Computed values

Crystal  Space group  System  Functional  Remark  Result  experiment
Zn2SrF6  P-31m  (11-20) surface plane, slab thickness = 10.6 Å  DFT (PBEsol)  -  surface formation energy 0.53 J m-2  -
Zn2SbPI2  Pm  -  mTASK  -  median of the energy distribution of optical transitions 5.926 eV  -
ZnPd2Ba6  P-31m  (11-20) surface plane, slab thickness = 15.7 Å  DFT (PBEsol)  -  work function φ 2.29 eV  -
NbTi4HfN6  Pm  Zr_Ti (site 4 of 4), sublattice concentration 1/8  r2SCAN meta-GGA  -  DOS within ~0.4 eV of EF 0.385 states/eV per atom  -
AlTi2  P-62m  -  r2SCAN meta-GGA  -  a-axis lattice constant 5.044 Å; lattice parameter c 4.542 Å; mass density 4.073 g/cm³; average nearest-neighbor distance ⟨dNN⟩ 2.781 Å; minimum distance between any two atoms 2.746 Å  -
Cd3PbS4  Pm  neutral Vac_Cd (site 1 of 3), supercell size: 32 atoms  r2SCAN meta-GGA  -  total magnetization of the cell 2 Bohr magnetons; maximum local spin moment 0.494 Bohr magnetons  -
FeRbS2O8  P-3  neutral Fe_i, supercell size: 36 atoms  r2SCAN+rVV10  not the ground state; doubtful: the run may have ended in a false, metastable or unconverged electronic or spin state  maximum local spin moment 3.772 Bohr magnetons  -
Mg2SeI2  -  neutral Vac_Se in a sheet, supercell size: 35 atoms  HSE12s  -  calculated gap between the highest occupied and lowest unoccupied levels 1.724 eV  -
Ir2ThGe2  P4/nmm  neutral Vac_Ir (5-fold site), supercell size: 40 atoms  vdW-DF2  -  DOS within ~0.4 eV of EF 0.526 states/eV per atom  -
ordered Ta2.5Nb0.5Rh  P-4m2  neutral Ta_Rh, 32-atom host supercell, chemical potentials taken from the elemental phases  HSE06 hybrid DFT  doubtful: it includes the strain energy of another functional's geometry  defect formation energy 1.57 eV  -
K3PdH5  P4/mbm  neutral H vacancy (1-fold site), 36-atom cell  DFT (PBEsol)  -  total magnetization of the cell 1 Bohr magnetons; maximum local spin moment 0.150 Bohr magnetons  -
YScCu2O4  P-3m1  -  DFT-LDA  -  calculated band gap Eg 2.45 eV  -
β-MoZnO4  -  Ga_Zn, sublattice concentration 1/4  r2SCAN+rVV10  -  calculated widest band gap in the vicinity of the Fermi level 2.522 eV; calculated gap between the highest occupied and lowest unoccupied levels 0.000 eV  undoped MoZnO4 (wolframite, P2/c): band gap 3.22 eV
Pt2BaAs2  I4/mmm  (100) surface plane, slab thickness = 8.9 Å  vdW-DF3-opt2  -  calculated band gap Eg 0.00 eV  -
TiNbCSn  P-3m1  neutral Nb_Ti, 32-atom host supercell, chemical potentials taken from the elemental phases  OFR2  doubtful: it includes the strain energy of another functional's geometry  defect formation energy 0.59 eV  -
CoSr3C3N3  P6_3/m  Fe_Co, sublattice concentration 1/4  HSE06 hybrid DFT  -  calculated widest band gap in the vicinity of the Fermi level 0.848 eV; calculated gap between the highest occupied and lowest unoccupied levels 0.464 eV; total magnetization of the cell 1 Bohr magnetons; maximum local spin moment 1.081 Bohr magnetons  -
P  Amm2  neutral P vacancy (site 1 of 4), 24-atom cell  DFT-LDA  -  calculated widest band gap in the vicinity of the Fermi level 1.124 eV; calculated gap between the highest occupied and lowest unoccupied levels 0.000 eV  undoped P (black phosphorus, Cmce): band gap 0.3 eV (direct)
Mg2AuIn  P4/mmm  Ge substituting for In, 1 in 8  HSE06 hybrid DFT  doubtful: it includes the strain energy of another functional's geometry  energy of substitution 0.31 eV  -
GaHg2LiTe4  I-42m  -  DFT (PBEsol)  -  cell volume per atom 31.9 Å3/atom  -
ScIrGa2  Cmcm  (110) surface, 3.8 Å film  rev-vdW-DF2  -  work function φ 3.99 eV  -
Al5In2As7  Cm  Si_Al (site 2 of 5), sublattice concentration 1/15  rev-vdW-DF2  doubtful: it includes the strain energy of another functional's geometry  energy of substitution 1.78 eV  -
Ni2PdCo3  P3m1  -  HSE06 hybrid DFT  -  magnetic moment per atom 1.33 μB per atom  -
La2Zr2O5Te2  I4/mmm  neutral La-on-Zr antisite, 33-atom cell, from the pure elements  HSE06 hybrid DFT  doubtful: it includes the strain energy of another functional's geometry  defect formation energy 0.81 eV  -
Sr4SbBr5  C2/m  neutral Br vacancy (site 3 of 3), 30-atom cell  r2SCAN0  doubtful  calculated widest band gap in the vicinity of the Fermi level 1.789 eV  -